formula, symmetry, system, functional, remark, result
tetragonal ordered Hf₁.₅Ti₀.₅Pd, #99, -, mBEEF, -, ΔHf -0.56 eV atom⁻¹
GaAl3N4, P-43m, +0.75% biaxial strain in the (111) plane, PBEsol on HSE06 bands with spin–orbit coupling, doubtful, hole mobility μh at 300 K (averaged over directions) 39.42 cm² V⁻¹ s⁻¹; hole mobility perpendicular to the strained plane at 300 K 82.53 cm² V⁻¹ s⁻¹
orthorhombic Bi1 Cs1 Na2, #59, -, DFT (LDA), -, atomic volume 37.6 Å³/atom
tetragonal ordered BaZr₀.₅Ti₀.₅N₂, #99, -, DFT (PBEsol), doubtful: two programs disagree under PBEsol, mean clamped-ion dielectric constant 8.613; long-wavelength refractive index n∞ averaged over polarisation directions 2.935
delafossite copper gallium oxide, #166, at a pressure of 10 GPa, r²SCAN+D3(BJ)-ATM, -, wavenumber of the lowest-lying optical phonon at the Brillouin zone centre (negative if imaginary) 129.5 cm⁻¹; mean clamped-ion dielectric constant 5.598; long-wavelength refractive index n∞ averaged over polarisation directions 2.366; birefringence (ne − no) -0.348
trigonal Ca1 Cu2 Sc1 Sn2, #164, -, hybrid DFT (HSE06), -, ΔHf -0.55 eV atom⁻¹
alpha-Ti, P63/mmc, +1.2% biaxial strain in the (10-10) plane, PET-MAD-S 1.6 (machine-learned potential), -, energy relative to the unstrained structure 2.642 meV/atom; mean in-plane stress (negative in compression) 1.982 GPa
cubic Ca1 In2 Se4, #227, -, DFT (r2SCAN), -, crystallographic density Dx 4.866 g/cm^3; mean nearest-neighbor separation 2.783 angstrom; lattice parameter a 11.69 angstrom; average distance from the Ca site to its 4 nearest neighbors 2.791 angstrom
hexagonal Cs1 Cu1 Te1, #194, -, MS2, -, calculated minimum direct energy gap 0.797 eV
Nb2Sn, Fmmm, -, hybrid DFT (HSE06), -, electronic density of states near the Fermi level (within about 0.4 eV) 0.347 states/eV per atom
orthorhombic Cu1 Ir1 Zr4, #65, -, DFT (PBEsol), -, electronic density of states near the Fermi level (within about 0.2 eV) 0.522 states/eV per atom; Voigt–Reuss–Hill shear modulus 57.74 GPa; aggregate Young's modulus Y (VRH) 152.6 GPa; Poisson's ratio (Voigt–Reuss–Hill average) 0.322; aggregate compressional wave velocity VP 4.898 km/s; polycrystalline transverse sound velocity 2.511 km/s
rhombohedral Ag4 I5 Li1, #166, lattice parameters set to Na₄LiI₅ values, DFT (PBEsol), -, wavenumber of the lowest-lying optical phonon at the Brillouin zone centre (negative if imaginary) -69.04 cm⁻¹
trigonal C1 N1 Nb2 Ta2, #156, "(112̄0)-plane biaxial strain: +2%, cell clamped out of plane", DFT (r2SCAN), -, wavenumber of the lowest-lying optical phonon at the Brillouin zone centre (negative if imaginary) 64.91 cm⁻¹
tetragonal Au2 In1 Ni1, #139, lattice parameters set to Au₂AgIn values, DFT (PBEsol), -, ρ × λ (directional average) 8.307 10⁻¹⁶ Ω m²; (ρλ)_ab 8.720 10⁻¹⁶ Ω m²; ρ0 × λ (∥ c) 7.588 10⁻¹⁶ Ω m²
triclinic Hg3 Mg1 S2 Se4 Zn2, #1, -, hybrid DFT (HSE06), -, electron effective mass 0.11 m_e
tetragonal Ge2 Mg1 Pt1 Sr1, #119, under biaxial strain of +0.75% in the (001) plane, DFT (r2SCAN), -, electronic density of states near the Fermi level (within about 0.2 eV) 0.325 states/eV per atom; energy relative to the unstrained structure 1.018 meV/atom; mean in-plane stress (negative in compression) 0.959 GPa